VSnS4 (C2/m, monoclinic) / LDA (VWN) / net magnetic moment 0.09 μB/atom
PtCo5Al2 (R-3m, rhombohedral) / DFT (PBE) / net magnetic moment 0.87 μB/atom
Cu2Co3Ni3 (R-3m), at 20 GPa / DFT (PBEsol) / net magnetic moment 0.80 μB/atom
Co3CdN (Pm-3m, cubic) / DFT (PBEsol) / net magnetic moment 0.61 μB/atom